| formula | case | functional | remark | L-valley energy relative to the conduction band minimum in the undoped host [eV] | dopant-induced change in the L-valley offset from the conduction band edge [eV] | energy of the Γ valley above the CBM (undoped) [eV] | shift of the Γ-point conduction band valley relative to E_C after doping [eV] |
|---|---|---|---|---|---|---|---|
| GaP (F-43m) with Si on 3.12% of the Ga sites (7.7×10²⁰ cm⁻³) | periodic array of neutral dopants, at the undoped r2SCAN lattice, no spin-orbit coupling | r2SCAN meta-GGA | not checked against measurements | 0.184 | 0.043 | 0.486 | 0.062 |